Computed values

DFT-r2SCAN gives Co10GeB3 in Fm-3m, no. 225 a N(EF) of 1.08 per eV per atom.
DFT-r2SCAN gives Sc8CP3S4 in R-3m a N(EF) of 0.33 per eV per atom.
r2SCAN+rVV10 gives Sr8Bi5Se in I-4, no. 82 a N(EF) of 0.51 per eV per atom.
DFT-r2SCAN gives Ta14Ni in P42/mnm, no. 136 a N(EF) of 0.83 per eV per atom.
r2SCAN+rVV10 gives Ba2MgPt3Sb4 in P-4m2, no. 115 a N(EF) of 0.28 per eV per atom.
DFT-r2SCAN gives LaY4Al5 in P4/mmm, no. 123 a N(EF) of 0.35 per eV per atom.
DFT-r2SCAN predicts that MgW2Ir3 in P4/mmm, no. 123 has a N(EF) of 0.49 per eV per atom.
DFT-r2SCAN gives Sr3Mg2Au3Sn in Amm2 a N(EF) of 0.56 per eV per atom.